Calculated properties

Compound & Space group & System & Theory & Calculated largest gap near E$_{F}$ [eV] & Calculated energy gap between occupied and unoccupied states [eV] \\
\hline
MgPb4S2Se3 & Cm & In substituting for Pb (site 4 of 4), 1 in 12 & PBEsol & 0.463 & 0.000 \\